DFT results

* PbCdSeTe (space group P-4m2): PET-OMat-S (machine-learned potential) enthalpy of formation -0.4 eV atom⁻¹
* K2CAs2 (space group I4/mmm): DFT (PBEsol) enthalpy of formation 0.2 eV atom⁻¹
* TiCoBi intermetallic (space group F-43m): PET-OMat-S (machine-learned potential) enthalpy of formation -0.3 eV atom⁻¹
* C4H7N3Te2 (space group P21/c): r2SCAN+rVV10 enthalpy of formation 0.1 eV atom⁻¹
* Sr2PtPdPb4 intermetallic (space group Amm2): MS1 (remark: doubtful: it includes the strain energy of another functional's geometry) enthalpy of formation -0.6 eV atom⁻¹
* Ta2In3 intermetallic (space group P4/m): DFT (LDA) enthalpy of formation 0.2 eV atom⁻¹
* scandium palladium boride (Sc2Pd6B) (space group Fm-3m): DFT (r2SCAN) enthalpy of formation -0.8 eV atom⁻¹
* silver copper chloride (AgCu2Cl4) (space group P-42m): r2SCAN-L (remark: doubtful: it includes the strain energy of another functional's geometry) enthalpy of formation -0.6 eV atom⁻¹
* Sc4PdNi3 intermetallic (space group R-3m): DFT (PBEsol) enthalpy of formation -0.6 eV atom⁻¹
* CdHfPd2 intermetallic (space group Fm-3m): DFT (LDA) enthalpy of formation -0.6 eV atom⁻¹
* magnesium lead selenide (MgPb5Se6) (space group R32): LAK enthalpy of formation -0.7 eV atom⁻¹
* barium thallium niobium oxide (Ba2TlNbO6) (space group R-3): DFT (r2SCAN) enthalpy of formation -2.6 eV atom⁻¹
* zirconium bismuth antimonide (ZrBi2Sb) (space group Cmc21): DFT (r2SCAN) enthalpy of formation -0.3 eV atom⁻¹
* cesium potassium mercury antimonide (Cs2K2HgSb2) (space group R-3m): DFT (PBEsol) enthalpy of formation -0.4 eV atom⁻¹
* HfRuGe (space group P-6m2): RPA@r2SCAN enthalpy of formation -0.5 eV atom⁻¹
* InBPSb (space group P-4m2): mBEEF enthalpy of formation 0.2 eV atom⁻¹
* Ti6Cr7 intermetallic (space group R-3m): MACE-MPA-0 (machine-learned potential) enthalpy of formation 0.0 eV atom⁻¹
* vanadium diboride (space group R-3m): hybrid DFT (HSE06) (remark: doubtful: it includes the strain energy of another functional's geometry) enthalpy of formation -0.7 eV atom⁻¹; vs experiment: VB2 (hexagonal, P6/mmm): formation enthalpy = -203.9 kJ/mol, or -0.7044 eV/atom
* Ti2V2C3N (space group R-3m): vdW-DF2 enthalpy of formation -0.9 eV atom⁻¹
* tantalum niobium telluride (TaNbTe4) (space group R3m): r2SCAN+D3(BJ) enthalpy of formation -0.5 eV atom⁻¹
* Ca3Au2Cd2Sb4 (space group P-3m1): DFT (r2SCAN) enthalpy of formation -0.8 eV atom⁻¹
* CoNiO3 (space group R-3): DFT (r2SCAN) enthalpy of formation -1.2 eV atom⁻¹
* tantalum zinc nitride (Ta3ZnN) (space group Cmcm): hybrid DFT (HSE06) (remark: doubtful: it includes the strain energy of another functional's geometry) enthalpy of formation -0.6 eV atom⁻¹
* LiCu2TaSeS3 (space group Imm2): MACE-MPA-0 (machine-learned potential) enthalpy of formation -0.8 eV atom⁻¹
* Ba2IrAuIn4 intermetallic (space group Amm2): PET-OMat-S (machine-learned potential) enthalpy of formation -0.5 eV atom⁻¹
* IrCoAl2 intermetallic (space group P4/mmm): MACE-MPA-0 (machine-learned potential) enthalpy of formation -0.8 eV atom⁻¹
* tantalum titanium nitride (TaTi7N4) (space group P3m1): DFT (r2SCAN) enthalpy of formation -1.4 eV atom⁻¹
* Rh5Co intermetallic (space group P-3m1): BEEF-vdW (remark: doubtful: it includes the strain energy of another functional's geometry) enthalpy of formation 0.1 eV atom⁻¹
* ZnPbH6 (space group R-3m): PET-OMat-S (machine-learned potential) enthalpy of formation 0.6 eV atom⁻¹
* rhenium molybdenum oxide (ReMoO6) (space group P4/mmm): DFT (r2SCAN) (remark: doubtful) enthalpy of formation -1.9 eV atom⁻¹
* rock-salt gallium phosphide (space group Fm-3m): DFT (r2SCAN) enthalpy of formation 0.0 eV atom⁻¹; vs experiment: GaP (sphalerite, F-43m): formation enthalpy = -24.4 kcal/mol (298 K, dissociation pressure)
* Hf4C3Se (space group Cmmm): rMS-RPBEl enthalpy of formation -0.9 eV atom⁻¹